Simulation summary

Task: estimate the r²SCAN result for a (10-10)-oriented V3W3Ge2 surface (R32) (9.8 Å thick layer).
Answer: DOS near E_F (about ±0.2 eV) 0.731 states/eV per atom

Task: estimate the LDA (VWN) result for a (0001)-oriented ScPt2Zn2Ga2 surface (R-3m) (20.7 Å thick layer).
Answer: DOS near E_F (about ±0.2 eV) 0.461 states/eV per atom

Q: What does LDA give for Hf3S2Se3Te (Cm)?
A: The DOS near E_F (about ±0.2 eV) is 0.102 states/eV per atom.

Task: estimate the LDA result for a (1 0 0)-oriented TiRh5 surface (Cmmm) (5.7 Å thick layer).
Answer: DOS near E_F (about ±0.2 eV) 1.502 states/eV per atom

Q: What does r2SCAN+rVV10 give for a (0 0 1)-oriented SrNi4P2 surface (P42/mnm) (3.5 Å thick layer) (remark: doubtful)?
A: The DOS near E_F (about ±0.2 eV) is 0.787 states/eV per atom.

Task: estimate the HSE result for a (10-10)-oriented BaMgAu surface (P-62m) (7.0 Å thick layer).
Answer: DOS near E_F (about ±0.2 eV) 0.585 states/eV per atom

Task: estimate the GGA-PBEsol result for a (1 0 0)-oriented AgAl surface (P4/mmm) (4.3 Å thick layer).
Answer: DOS near E_F (about ±0.2 eV) 0.430 states/eV per atom

Q: What does r²SCAN give for a (1 0 0)-oriented ZrCoGe surface (P4/nmm) (3.8 Å thick layer)?
A: The DOS near E_F (about ±0.2 eV) is 0.800 states/eV per atom.